When tetragonal Bi₂LaO₄I (P4/mmm, No. 123) (gap: HSE06, wavelength: 589, thickness: 500) is calculated with r²SCAN+D4 with independent particles and HSE06's gap, where absorption reaches 1 per μm (remark: by direct transitions alone, 0.47 eV above the indirect gap), the photon energy at which absorption reaches 1 per μm is 2.53 eV.
We ran r²SCAN with independent particles and HSE06's gap, where absorption reaches 1 per μm on tetragonal CdP₂O₆ (I4̄, No. 82) (gap: HSE06, wavelength: 589, thickness: 500) and found that its photon energy at which absorption reaches 1 per μm is 6.20 eV.